Calculated properties

Mg2TeS (Cmmm) was studied in LDA (VWN) (remark: doubtful: it includes the strain energy of another functional's geometry), where its energy of mixing ΔE_mix (reference states: MgTe and MgS, both in space group P42/mnm) equals 20.05 meV atom⁻¹.